Formula & Space group & System & Theory & Hole mobility calculated with full matrix elements [cm²/Vs] \\
\hline
hexagonal ZnBe3Se4 & P6_3mc, no. 186 & carriers: holes & full matrix elements in PBEsol, on HSE06's bands & 160 \\